Calculated properties

wurtzite GaN, nearest-neighbor Fe_Ga–Li_Ga pair, charge -2, spin 5/2, about Cs symmetry, nucleus: N with 3 Ga at 1.93 to 1.94 Å and 1 Fe at 2.02 Å, 2.02 Å from the atom with the most spin by r2SCAN on HSE06 geometries -> quadrupolar coupling constant C_Q for nitrogen-14 -0.82 MHz, site spin magnetisation (Voronoi-cell integration) 0.157 electrons
alpha-quartz SiO2 (space group P3221), C on O's site next to interstitial Cu, net spin 1 μB at charge -2 and 0 μB at charge -3, in a metastable form at charge -2 by DD-r2SCAN (remark: one charge is never the lowest (negative U); an unsure charge correction; such barriers missed their lab check, and real ones can be far lower) -> classical electron capture barrier at charge -2 from the configuration coordinate diagram 0.52 eV, Marcus barrier for electron capture in charge state -2 0.53 eV
dissociation of adsorbed AlH(CH3)2 into adsorbed Al(CH3)2 and H on Al/Rh-terminated RhAl(110) with 15.8 preadsorbed Al atoms per nm², slab cell with a surface area of 1.01 nm² by rev-vdW-DF2 (remark: this method missed its lab check on clean surfaces' barriers; the surface itself rearranges; the clean surface was searched harder than the layer; the clean surface's value is doubtful) -> change in transition-state energy from the clean surface, with both energies relative to the gas 1.21 eV
a bilayer of SnSSe (Se-Sn-S from the bottom) on SnSSe (S-Sn-Se from the bottom) sliding from AbC AcB to AbC BaC stacking, sites lettered from the bottom, anions in capitals by optB86b-vdW (remark: not checked against measurements) -> cell parameter a (kept at the isolated-layer value) 3.751 Å, change in the electrostatic potential step (top vacuum minus bottom vacuum) -24.0 mV, out-of-plane 2D switchable polarisation (magnitude of ΔP_z/2) 0.106 pC/m, 2D elastic stiffness constant C11 of the monolayer 67.7 N/m, 2D elastic stiffness constant C12 of the monolayer 16.4 N/m
monoclinic ZrO2, point defect Sr_Zr, net spin moment: 0 μB for charge 0, 1 μB for charge -1, metastable defect configuration for charge -1 by HSE06 (remark: one charge is never the lowest (negative U); one vibration describes it poorly; such values missed their lab check) -> effective mode energy in charge state 0, one-dimensional 0/-1 configuration coordinate 74 meV, Huang–Rhys factor on the q = -1 potential energy surface, starting from the q = 0 structure 89, effective mode energy in charge state -1, one-dimensional 0/-1 configuration coordinate 40 meV
β-Si3N4(0001) with 6.0 NH2 and 6.0 NH per nm², band of the N-H stretch of NH bonded to two Si (one mode per cell) at the reacting site after the step N-H* + HfI4 → N-HfI3* + HI, 1.5 nm² cell by r2SCAN+rVV10 (remark: such values missed their lab check in r2SCAN+rVV10; the product may have lower forms) -> harmonic vibrational frequency 3519 cm^-1, anharmonicity-corrected wavenumber (Morse model) 3359 cm^-1, harmonic frequency with H replaced by D 2571 cm^-1
2×1 reconstruction of the clean Ge(001) surface, reaction SiH3CH3(g) → SiH3* + CH3* (dissociative adsorption; the two halves go to neighbouring atoms of two dimers in one row) at whichever two nearby dimer atoms give the lowest path (bare Ge and bare Ge), in-plane supercell area 2.56 nm² by transition-state theory on HSE06-D3(BJ)//r2SCAN+rVV10 (remark: r2SCAN+rVV10 missed its lab check on barriers; a lower path may exist) -> log10(rate/s⁻¹) per free site from the gas at 1 Torr, 300 °C -6.3, log10(rate/s⁻¹) per free site from the gas at 1 Torr, 400 °C -5.2, log10(rate/s⁻¹) per free site from the gas at 1 Torr, 500 °C -4.3, common logarithm of the rate constant in s⁻¹ for the adsorbed reactant to cross the barrier at 300 °C -0.6, common logarithm of the rate constant in s⁻¹ for the adsorbed reactant to cross the barrier at 400 °C 1.2, common logarithm of the rate constant in s⁻¹ for the adsorbed reactant to cross the barrier at 500 °C 2.6
In-Ga-Zn oxide (amorphous, 3:2:1 metal atomic ratio), O atom (bonded to 2 In, 1 Ga and 1 Zn; 3.41 Å from the defect) at interstitial H (charge +1; as a hydroxyl; nearest metals Ga at 2.4 Å, In at 2.6 Å, Ga at 2.7 Å, Ga at 3.1 Å and Ga at 3.2 Å) by r2SCAN (remark: such values missed their lab check; a learned potential made the glass; includes a lasting rearrangement of the glass) -> oxygen-17 quadrupolar coupling C_Q -0.75 MHz, EFG asymmetry parameter η 0.75
the reaction COOH* → CO2* + H* on Ir(100) by harmonic transition-state theory on rev-vdW-DF2 (remark: this method missed its lab check on barriers) -> log10 k_f(200 °C) in s⁻¹ 3.5, log10 k_f(300 °C) in s⁻¹ 5.1, log10 k_f(400 °C) in s⁻¹ 6.3, common logarithm of the rate constant of the back reaction in s⁻¹ per site, at 300 °C and unit coverages 6.3
β-Ga2O3 (C2/m) with Se on 5.56% of the O sites (3.2×10²¹ cm⁻³), periodic array of neutral dopants, site beside 3 Ga (1 of them tetrahedral), at the undoped r2SCAN lattice, no spin-orbit coupling by LAK on r2SCAN geometries (remark: not checked against measurements; the valence band edge is ill-defined) -> calculated mean energy of the Se p level in the gap above the valence band edge 0.69 eV, calculated bottom of the Se p level in the gap, above the valence band edge -0.03 eV, calculated top of the Se p level in the gap, above the valence band edge 1.16 eV, occupancy f of the Se-p gap level 100 %, fraction of the Se p level in the band gap residing on Se 35 %
zinc-blende InP (space group F-43m), N on P's site next to interstitial H, charge +1, C3v symmetry, local vibrational mode: the 2nd highest of 4, a bend or wag of H across its bond to N, 2-fold degenerate by RPBE at r2SCAN's lattice -> ω_harm (64-site cell, 1 k-point) 792 cm^-1
In-Ga-Zn oxide (amorphous, 1:4:1 metal atomic ratio), O atom (bonded to 1 In and 2 Ga; to 2 In and 2 Ga without the defect; 2.36 Å from the defect) at interstitial H (charge -1; as a hydroxyl; nearest metals Ga at 2.5 Å, Zn at 2.7 Å, In at 2.7 Å, Ga at 3.0 Å and In at 3.0 Å) by LAK on r2SCAN geometries (remark: such values missed their lab check; a learned potential made the glass; it may ionize in a larger cell; metals trap two of the electrons, and in HSE06 such forms are almost never as stable as charge +1; includes a lasting rearrangement of the glass) -> oxygen-17 quadrupolar coupling C_Q 4.58 MHz
Mo(N(CH3)2)4/purge/SiH2I2/purge thermal ALD process for Mo3Si on Mo3Si(110) (Si termination), doses: 10 Pa for 2 s then 100 Pa for 10 s, with 5 s purges by a mean-field microkinetic model on rev-vdW-DF2 (worse than guessing on published processes) (remark: this model missed its lab check; growth from the precursor alone may be false; the model has no sink for the precursor's carbon, so any that stays limits growth; some by-products' volatility is assumed; saturation is unsure, as dense layers rebuild the surface; self-limited growth, off the film's composition, with solid C favoured; the precursor alone deposits more if its residues can form a compound; growth that counts as self-limited may still rise with the dose) -> net GPC (Mo, 300 °C) 0.65 atoms/nm², net GPC (Si, 300 °C) 1.3 atoms/nm², net GPC (Mo, 400 °C) 1.2 atoms/nm², net GPC (Si, 400 °C) 2.5 atoms/nm²
decomposition of adsorbed SiI3OCH3 to adsorbed SiI2OCH3 and adsorbed I on silicon-terminated HfSi(210) (indexed with b < c < a) by harmonic transition-state theory on r2SCAN+rVV10//rev-vdW-DF2 (remark: the same calculation in rev-vdW-DF2 missed its lab check on barriers; it probably has a faster way to split) -> common logarithm of the rate constant of the back reaction in s⁻¹ per site, at 300 °C and unit coverages 3.9, log10 of the probability of reaction per surface impingement from the gas at 300 °C 0.0
Ti (space group P63/mmc), free-standing 1.39 nm thick (0001) film, 6 atomic layers by r2SCAN (remark: magnetic here, unlike the bulk, perhaps spuriously) -> relaxed d_1,2 (top layer = 1) 2.198 Å, relaxed d_2,3 (top layer = 1) 2.413 Å, relaxed d_3,4 (top layer = 1) 2.268 Å
the aqueous cleavage of the In-N bond of In(OH)2(H2O)-NHIn(OH)2(H2O) (a cluster model of InN) by water, 3 further explicit waters, in pure water, hydrolysis by ωB97M-V/C-PCM//B3LYP-D4 (remark: this method missed its lab check; includes the metal's uptake of water; the metal may hold too few waters; forms with a further bridge, which can be much lower, were left out) -> relative Gibbs energy of the pre-reactive complex (25 °C, separated reactants as zero) -53.7 kJ mol⁻¹, Gibbs free energy of the TS relative to separated reactants, In-N cleavage with H transfer, at 25 °C 1.4 kJ mol⁻¹, ΔG_PC relative to isolated reactants (T = 25 °C) -54.4 kJ mol⁻¹
Si-I, nearest-neighbor Pt_Si–Se_Si pair, charge 0, spin 1, about C3v symmetry, nucleus: Si with 3 Si at 2.34 to 2.36 Å and 1 Se at 2.42 Å, 3.92 Å from the atom with the most spin, mean of 3 alike by HSE06 (remark: the ground state is unsure; sensitive to the k-mesh) -> site spin magnetisation (Voronoi-cell integration) 0.017 electrons, s-projected spin magnetization within the atom's PAW sphere 0.001 electrons, N_p↑ − N_p↓ in the atom's PAW sphere 0.004 electrons, integrated d spin density inside the atomic PAW sphere 0.001 electrons
O-covered buckled-dimer Si0.5Ge0.5(100)-p(2×2) (1.6 O per nm², starting from the bare surface), 1.23 nm² slab cell by HSE06//r2SCAN+rVV10 (remark: a rebuilt layer, which a real surface needn't reach; one random arrangement of the alloy; r2SCAN+rVV10 missed its lab check on level shifts) -> modification-induced vacuum level shift, measured against the potential deep inside the slab 0.19 eV
amorphous In-Ga-Zn oxide (In:Ga:Zn = 3:1:1), O atom (bonded to 2 In and 1 Ga; 3.12 Å from the defect) at an O vacancy (charge +2; the missing O was bonded to 2 In and 1 Ga; nearest metals Ga at 1.8 Å, In at 2.0 Å, In at 2.5 Å, In at 3.4 Å and Zn at 3.5 Å) by r2SCAN (remark: not checked against measurements; a learned potential made the glass; includes a lasting rearrangement of the glass; without the cell's charged background, about 0.2 eV higher per unit of positive charge; with the core hole its sign may differ) -> initial-state O 1s core-level binding energy shift relative to the O average in the defect-free film 0.15 eV, O 1s binding energy shift without final-state effects, relative to the same atom in the absence of the defect 0.07 eV
clean (0001) surface of ruthenium, band of the C-O stretch of CO bonded to Ru (mixed with the C-O stretch of CO bonded to W; 2 modes per cell) at the reacting site after the step W(CO)5* → W(CO)4* + CO* (earlier: W(CO)6 dissociates at its bond to CO), 1.0 nm² per periodic cell by r2SCAN+rVV10 (remark: the product may have lower forms) -> mean internuclear distance r of the bonds taking part in the stretch 1.152 Å, Cartesian interatomic force constant along the bond 97.3 eV/Å², weight of the assigned motion in the band 71 %
P on Si's site with added H near the interface of pseudomorphic Si0.5Ge0.5 on Si(001), in the silicon, 3.4 Å away from interface 1 by HSE06 (remark: one site in one model; one charge is only metastable; the passivant doesn't stay bonded at the defect; its depth differs with its charge; this method missed its lab check) -> ε(+2/0) − E_VBM, Si0.5Ge0.5 -0.18 eV, ε(+1/0) − E_VBM, Si0.5Ge0.5 -0.31 eV
amorphous Ta2O5 slab terminated with OH at an areal density of 4.7 nm⁻², etch step *Ta + *OH + HF(g) + H2O(g) → *Ta-F + H2O(g) + H2O(g) (HF turning OH into H2O, with H2O as the proton's relay), at a site with one Ta that starts bonded to O at 1.88, O at 1.89, O at 1.90, O at 1.91 and O at 2.05 Å, 1.27 nm² cell by r2SCAN+rVV10 (remark: not checked against measurements; a better way to the gas may need less; one patch of a glass that a learned potential made; the surface is metastable, as it has a lower form) -> product desorption energy (total for both gas molecules) 1.64 eV
amorphous Ga2O3, O atom (neighbours Ga at 1.85 Å (which has 4 O), Ga at 1.89 Å (4 O), Ga at 2.07 Å (5 O); 2.68 Å from the defect) at interstitial H (charge -1; as H on metal; nearest metals Ga at 1.6 Å, Ga at 2.3 Å, Ga at 3.0 Å, Ga at 3.1 Å and Ga at 3.2 Å) by HSE06 on r2SCAN geometries (remark: such values missed their lab check; a learned potential made the glass; usually not the lowest form at this charge) -> oxygen-17 quadrupolar coupling C_Q 5.96 MHz, EFG asymmetry parameter η 0.36
gas-phase dissociation MgCp(iPr)⁺ → MgCp⁺ + iPr by ωB97M-V//ωB97X-D3(BJ) (remark: not checked against measurements) -> dissociation energy at 0 K 1.46 eV